{"formula": "orthorhombic magnesium metasilicate perovskite", "case": "O-site S (SO) (4-fold site), 1 of 24 replaced", "xc": "DFT-PBEsol", "substitutional energy [eV]": 6.1}
{"formula": "Zn3Hf3N", "sg": "Fd-3m", "case": "N-site S (SN), 1 of 4 replaced", "xc": "N12", "remark": "doubtful: it includes the strain energy of another functional's geometry", "substitutional energy [eV]": 1.2}
{"formula": "CsSrF3", "sg": "Pm-3m", "case": "S substituting for F, 1 in 21", "xc": "DFT-HSE06", "substitutional energy [eV]": 5.4}
{"formula": "Mo2Ti4Si5", "sg": "C2/c", "case": "Si-site Ge (GeSi) (next to 4 Mo, 3 Si and 3 Ti), 1 of 20 replaced", "xc": "DFT-HSE06", "remark": "doubtful: it includes the strain energy of another functional's geometry", "substitutional energy [eV]": 0.5}
{"formula": "PtTiTe4", "sg": "P-3m1", "case": "Te-site Sb (SbTe) (next to 3 Ti), 1 of 16 replaced", "xc": "rVV10", "substitutional energy [eV]": 0.8}
{"formula": "Co3Si2", "sg": "P-3m1", "case": "Si-site Al (AlSi), 1 of 12 replaced", "xc": "DFT-PBEsol", "substitutional energy [eV]": 1.1}
{"formula": "6H-FeBaO3", "sg": "P63/mmc", "case": "Fe-site Co (CoFe) (site 2 of 2), 1 of 6 replaced", "xc": "DFT-HSE06", "remark": "doubtful: it includes the strain energy of another functional's geometry", "substitutional energy [eV]": 0.0}
{"formula": "AlCuNiZr", "sg": "P-6m2", "case": "Zr-site Na (NaZr) (8-fold site), 1 of 8 replaced", "xc": "r2SCAN+SOC", "substitutional energy [eV]": 2.5}
{"formula": "MgGeAs2", "sg": "I-42d", "case": "Au substituting for Mg, 1 in 8", "xc": "DFT-HSE06", "remark": "doubtful: it includes the strain energy of another functional's geometry", "substitutional energy [eV]": 2.0}
{"formula": "PtRb2Te2", "sg": "C2/m", "case": "Pt-site Li (LiPt), 1 of 7 replaced", "xc": "optB88-vdW", "remark": "doubtful: it includes the strain energy of another functional's geometry", "substitutional energy [eV]": -0.5}
{"formula": "Pd4LaSe2", "sg": "P42/mnm", "case": "Se-site Te (TeSe), 1 of 8 replaced", "xc": "TM", "remark": "doubtful: it includes the strain energy of another functional's geometry", "substitutional energy [eV]": 0.0}
{"formula": "fergusonite yttrium niobate", "sg": "C2/c", "case": "Y-site La (LaY), 1 of 8 replaced", "xc": "vdW-DF3-opt2", "substitutional energy [eV]": 0.5}